Calculated properties

With MACE-MPA-0 (machine-learned potential), we obtain for CdO6Sn2Zn (R3) a V/N of 12.7 A^3/atom.
With SCAN, we obtain for PbSiGe2 (P-4m2) a D(E) averaged from about 0.2 eV below to about 0.2 eV above E_F of 0.090 states/eV per atom.